Calculated properties

Formula & Symmetry & System & Functional & Remark & Relaxation energy (charge 0, from the geometry of charge -1) [eV] & Huang Rhys factor (charge 0, from the geometry of charge -1) & Effective phonon energy (charge 0, along the 0/-1 configuration coordinate) [meV] & Relaxation energy (charge -1, from the geometry of charge 0) [eV] & Huang Rhys factor (charge -1, from the geometry of charge 0) & Effective phonon energy (charge -1, along the 0/-1 configuration coordinate) [meV] \\
\hline
wurtzite AlN & P63mc & Pt on Al's site, net spin 3 μB at charge 0 and 2 μB at charge -1 & DFT-r2SCAN & such values missed their lab check & 0.65 & 25 & 19 & 0.60 & 22 & 19 \\